Simulation summary

We ran DFT (PBEsol) on CuAgBa2Te2F2 in P-4m2, no. 115 (3 GPa) (remark: doubtful) and found that its mean electronic relative permittivity is 6.983 and its long-wavelength refractive index (mean over directions) is 2.643.
When Ga3InP4 in P3m1, no. 156 (under biaxial strain of -3.6% in the (10-10) plane, other dimensions fixed) is calculated with DFT (PBEsol) (remark: doubtful), the mean electronic relative permittivity is 10.24 and the long-wavelength refractive index (mean over directions) is 3.200.
We ran r2SCAN meta-GGA on Cs2SnI3Br in I4mm (remark: doubtful: two programs disagree under PBEsol) and found that its mean electronic relative permittivity is 4.925 and its long-wavelength refractive index (mean over directions) is 2.219.
We ran r2SCAN meta-GGA on PdSrH4 in Immm, no. 71 and found that its mean electronic relative permittivity is 4.928 and its long-wavelength refractive index (mean over directions) is 2.220.
We ran r²SCAN+D4 on InAlGa2P4 in Pmm2 and found that its mean electronic relative permittivity is 8.888 and its long-wavelength refractive index (mean over directions) is 2.981.
When Mg3CaH4N4 in P2, no. 3 is calculated with DFT (PBEsol), the mean electronic relative permittivity is 4.179 and the long-wavelength refractive index (mean over directions) is 2.044.
We ran r2SCAN meta-GGA on Al2Au2Se3Te in C2, no. 5 (2 GPa) and found that its mean electronic relative permittivity is 8.289 and its long-wavelength refractive index (mean over directions) is 2.879.
When Ca3SrTe4 in Cmmm, no. 65 is calculated with r²SCAN+D3(BJ)-ATM, the mean electronic relative permittivity is 5.795 and the long-wavelength refractive index (mean over directions) is 2.407.